trigonal LiNaSiH₆ (P312, no. 149), neutral vacant H site, 72-atom cell
functional: MS0
total magnetization of the cell: 1 Bohr magnetons
largest atomic spin magnetic moment: 0.105 Bohr magnetons